Calculated properties

Crystal & Symmetry & System & Functional & Result & measured \\
\hline
PdNiSi2 & P4mm & - & LDA & calculated density 7.352 g/cc; ⟨dNN⟩ 2.343 Å; unit-cell parameter a 3.207 Å; unit-cell edge length c 4.860 Å; average of the 6 shortest interatomic distances from the Pd site 2.454 Å & - \\
zinc-blende GaP & - & +1.5% shear deformation between [110] and [001] & PBE+D3(BJ) & directionally averaged hole effective mass (harmonic mean) 0.226 m0; strain energy 0.893 meV per atom; shear stress 1.022 GPa & unstrained GaP (F-43m): hole mass = 0.5 m_e (298 K) \\